mBEEF gives the In3B2PAs4(100) surface (space group Imm2, #44) (d_slab = 7.6 Å) a work function of 4.6 eV.

HSE06 gives the Ir2Rh(001) surface (space group Immm, #71) (d_slab = 8.1 Å) (remark: doubtful: it includes the strain energy of another functional's geometry) a surface energy of 3.5 J/m2.

PBEsol gives IrRh (space group P4/mmm) a density of states within about 0.4 eV of the Fermi level of 1.148 states/eV per atom.

vdW-DF-cx predicts that NbMoS2Se2 (space group C2/m, #12) (remark: doubtful: it includes the strain energy of another functional's geometry) has a formation energy of -1.0 eV/atom.